BaNbP2O8 (space group C2/m), under uniaxial strain of +1.5% in the [100] direction by LDA (remark: doubtful: a missing or small moment may come from starting with too little spin, or none) => density of states N(E) averaged over approximately EF ± 0.4 eV 0.532 states/eV per atom
CaLu2SnO6 (space group R3) by PBEsol (remark: without LO-TO splitting) => top zone-centre optical mode 603 cm-1